First-principles data

sapphire (Al$_{2}$O$_{3}$), chlorine-for-oxygen substitution, net spin 1 μB at charge 0 and 0 μB at charge -1 | HISS (remark: one charge is never the lowest (negative U); this method missed its lab check) | (0/-) thermodynamic transition level above the valence band edge: 8.08 eV | (0/-) thermodynamic transition level below the conduction band edge: 1.36 eV
beta-Si$_{3}$N$_{4}$, vacant nitrogen site complexed with a germanium-for-silicon substitution, in its lowest form at each charge | DD-r²SCAN (remark: its two charges lie on unlike sites or axes; not checked against measurements) | (+/0) thermodynamic transition level above the valence band edge: 3.20 eV | pressure derivative of the (+1/0) level position above the valence-band maximum: -4 meV/GPa | pressure derivative of the (+1/0) level depth below the conduction-band minimum: 18 meV/GPa
rutile SnO2 (space group P42/mnm), vanadium (V, which isn't a vacancy) on Sn's site, net spin 1 μB at charge 0 and 2 μB at charge -1 | HSE06 | (0/-) thermodynamic transition level above the valence band edge: 2.75 eV | (0/-) thermodynamic transition level below the conduction band edge: 0.11 eV
an adatom of Cl on the Se face on free-standing monolayer MoSSe (Janus 2H) | r²SCAN+rVV10 (remark: such values missed their lab check) | (+/0) thermodynamic transition level above the valence band edge: -0.13 eV | (+/0) thermodynamic transition level below the conduction band edge: 1.80 eV | (+1/0) charge transition level relative to the vacuum level: -6.01 eV | (0/-) thermodynamic transition level above the valence band edge: 0.69 eV | (0/-) thermodynamic transition level below the conduction band edge: 0.98 eV | (0/-1) charge transition level relative to the vacuum level: -5.19 eV